{"compound": "Ca2AuIn", "space_group": "P4/mmm", "method": "TPSS", "remark": "doubtful", "⟨vF⟩ [10⁵ m/s]": 5.294}
{"compound": "Zn2PtAg", "space_group": "P4/mmm", "method": "LDA", "remark": "doubtful", "⟨vF⟩ [10⁵ m/s]": 10.28}
{"compound": "TiNbMoCo", "space_group": "F-43m", "method": "AM05", "remark": "doubtful", "⟨vF⟩ [10⁵ m/s]": 3.046}
{"compound": "BaAgCuZn", "space_group": "R3m", "method": "r²SCAN", "remark": "doubtful", "⟨vF⟩ [10⁵ m/s]": 5.731}